Computed values

Formula & System & Functional & Remark & Location of the 5th of 5 maxima in the O K-edge absorption cross-section [eV] \\
\hline
a-In-Zn-O (cation ratio In:Zn = 1:2) & O atom (neighbours Zn at 1.98 Å (which has 4 O), Zn at 1.99 Å (4 O), Zn at 2.00 Å (4 O), In at 2.08 Å (5 O); 2.38 Å from the defect) at an O vacancy (charge +2; the missing O was bonded to 2 In and 2 Zn; nearest metals In at 2.4 Å, Zn at 2.5 Å, Zn at 2.7 Å, In at 2.8 Å and Zn at 2.9 Å), 1 eV broadening applied, energy calibrant: measured ZnO peak & r2SCAN with a full core hole & such values missed their lab check; a learned potential made the glass; includes a lasting rearrangement of the glass & 547.3 \\